Calculated properties

We ran r²SCAN+rVV10, against HSE06's band edges on C_{N} in Sr₂ZnAsN in P2₁/m, no. 11 and found that its depth ΔE of the deepest defect level from the closer of E_c and E_v is 0.74 eV, its donor energy level below the bottom of the conduction band is 1.24 eV, its defect acceptor level above the valence band edge is 0.74 eV, its classical barrier for nonradiative carrier capture is 0.12 eV and its acceptor-related emission peak energy is 0.41 eV.
We ran r2SCAN on Gaᵢ in ordered TiGe₀.₅Si₁.₅ in Pmmn, no. 59 and found that its Δμ_tot of the cell upon incorporation of a single Ga atom is 0.00 Bohr magnetons.
We ran PBEsol on dicobalt germanide in Pnma, no. 62 and found that its net spin moment is 0.25 μB/atom.
We ran r2SCAN on Lu₂Mn₃Si₅ in P4/mnc, no. 128 (remark: the magnetic order is undecided) and found that its largest atom-resolved magnetic moment is 2.25 Bohr magnetons, its saturation magnetisation μ_0M_s is 0.13 T, its abs(P(E_F)) is 12 % and its FM stabilisation energy against the most favourable competing order is -44 meV per magnetic atom.